Computed values

With r2SCAN+rVV10, we obtain for orthorhombic C3V4 [Cmmm, No. 65] a work of adhesion to Mg(0001) by r2SCAN+rVV10 of 2.02 J/m², an energy of the interface with Mg(0001) by r2SCAN+rVV10 of 0.82 J/m² and a wetting ratio with Mg(0001) by r2SCAN+rVV10 of 1.423. Calculations on rhombohedral Al3Hf2Ni [R-3m, No. 166] with r2SCAN+rVV10 yield a work of adhesion to Mg(0001) by r2SCAN+rVV10 of 2.29 J/m². Calculations on trigonal Hf6N [P-31m, No. 162] with r2SCAN+rVV10 yield a work of adhesion to Mg(0001) by r2SCAN+rVV10 of 2.79 J/m², an energy of the interface with Mg(0001) by r2SCAN+rVV10 of 0.29 J/m² and a wetting ratio with Mg(0001) by r2SCAN+rVV10 of 1.969. With r2SCAN+rVV10, we obtain for rhombohedral GeTeZr2 [R3m, No. 160] a work of adhesion to Mg(0001) by r2SCAN+rVV10 of 1.41 J/m² and a wetting ratio with Mg(0001) by r2SCAN+rVV10 of 0.994.